Calculated properties

Calculations on Zr(N(CH3)2)3Cp adsorbed on Al-terminated D023-ZrAl3(110) with rev-vdW-DF2 yield a d_min(Zr–Al), adsorbate Zr to surface Al of 3.31 Å, a d_min(N–Al), adsorbate N to surface Al of 2.09 Å, a r_max(Zr–N), adsorbate-internal bonds of 2.25 Å, a r_max(C–N), adsorbate-internal bonds of 1.49 Å, a r_max(Zr–C), adsorbate-internal bonds of 2.60 Å and a d_max(C-C) within the adsorbate of 1.42 Å.